N12 gives trigonal Hf3S4SeTe (P3m1) (+1.6% (0001) biaxial strain) an electronic density of states near the Fermi level (within about 0.2 eV) of 0.223 states/eV per atom. PBEsol gives L12-ordered Au3Cu (-1% (111) biaxial strain) (remark: doubtful) an electronic density of states near the Fermi level (within about 0.2 eV) of 0.304 states/eV per atom, a mean magnitude of the group velocity on the Fermi surface of 8.578 10⁵ m/s and a strain energy per atom of 1.231 meV per atom. r2SCAN predicts that orthorhombic MgLa3N (Pmmm) (-1% (010) biaxial strain) has an electronic density of states near the Fermi level (within about 0.2 eV) of 0.970 states/eV per atom, a strain energy per atom of 1.352 meV per atom and an average in-plane stress (σxx + σyy)/2 (tensile > 0) of -0.749 GPa. TM predicts that orthorhombic PtNi7 (Cmmm) has an electronic density of states near the Fermi level (within about 0.2 eV) of 1.363 states/eV per atom, a spin polarisation near the Fermi level of -77.89 % and a maximum atom-resolved spin moment of 0.712 μB.